Computed values

Hf3Ni2Zn9 (Immm, orthorhombic) was studied in r2SCAN meta-GGA, where its atomic volume equals 14.9 Å³ per atom.